Simulation summary

Within B2GP-PLYP-D3(BJ)//ωB97X-D3(BJ), the Si2H3⁻ + H dissociation channel of electron attachment to an isolated Si2H4 molecule (parent molecule: disilene) (remark: not checked against measurements) is found to have an E_th (thermochemical, 0 K) of 1.22 eV.

Within B2GP-PLYP-D3(BJ)//ωB97X-D3(BJ), the gas-phase dissociative ionization e⁻ + HfF2(NMe2) → HfF2⁺ + NMe2 + 2 e⁻ (remark: not checked against measurements) is found to have an E_th (thermochemical, 0 K) of 11.70 eV.

the gas-phase ion-pair formation e⁻ + CHCl → CCl⁺ + H⁻ + e⁻ was studied in r2SCAN-D4//ωB97X-D3(BJ) (remark: not checked against measurements; a ground state's spin is unsure), where its E_th (thermochemical, 0 K) equals 11.78 eV.

Within ωB97M-V//ωB97X-D3(BJ), the gas-phase dissociative ionization e⁻ + SiH3(SiMe3) → SiH2(SiMe3)⁺ + H + 2 e⁻ (remark: not checked against measurements) is found to have an E_th (thermochemical, 0 K) of 10.70 eV.

Within r2SCAN-D4//ωB97X-D3(BJ), the gas-phase dissociative ionization e⁻ + i-C3F7CN → (CF3)2CCN⁺ + F + 2 e⁻ (parent molecule: heptafluoroisobutyronitrile) is found to have an E_th (thermochemical, 0 K) of 14.83 eV.

the dissociative attachment process e + BFBr → Br⁻ + BF in the gas phase was studied in CCSD(T)//ωB97X-D3(BJ) (remark: not checked against measurements), where its E_th (thermochemical, 0 K) equals -1.34 eV.

Within CCSD(T)//ωB97X-D3(BJ), the gas-phase dissociative ionization e⁻ + SiMe2(iPr) → SiMe(iPr) + CH3⁺ + 2 e⁻ (remark: not checked against measurements) is found to have an E_th (thermochemical, 0 K) of 12.48 eV.

Within B2GP-PLYP-D3(BJ)//ωB97X-D3(BJ), the gas-phase ion-pair formation e⁻ + RhCp(CO)(PH3) → RhCp(CO)⁻ + PH3⁺ + e⁻ (remark: not checked against measurements) is found to have an E_th (thermochemical, 0 K) of 10.33 eV.

dissociative ionization of gas-phase AlH(NiPr2) by electron impact to give Al(NiPr2)⁺ + H + 2e⁻ was studied in ωB97M-V//ωB97X-D3(BJ) (remark: not checked against measurements), where its E_th (thermochemical, 0 K) equals 9.07 eV.

the gas-phase dissociative electron attachment e⁻ + InMe(PH3) → In(PH3) + CH3⁻ was studied in r2SCAN-D4//ωB97X-D3(BJ) (remark: not checked against measurements), where its E_th (thermochemical, 0 K) equals 2.12 eV.

Within r2SCAN-D4//ωB97X-D3(BJ), the gas-phase dissociative ionization e⁻ + LaMe2(OH) → LaMe(OH) + CH3⁺ + 2 e⁻ (remark: not checked against measurements) is found to have an E_th (thermochemical, 0 K) of 12.53 eV.

the gas-phase dissociative ionization e⁻ + GeH3(OH) → GeH3⁺ + OH + 2 e⁻ was studied in PBE0-D3(BJ)//ωB97X-D3(BJ) (remark: not checked against measurements), where its E_th (thermochemical, 0 K) equals 12.10 eV.